DFT-r2SCAN predicts that rhombohedral Zr2GeTe (space group R3m, #160) has a width of the hyperbolic range of photon energy of 0.00 eV, a chroma C* of 2, a lightness L* of 74, a redness a* of -1, a yellowness b* of 2 and a share of sunlight that a flat surface absorbs of 50 %.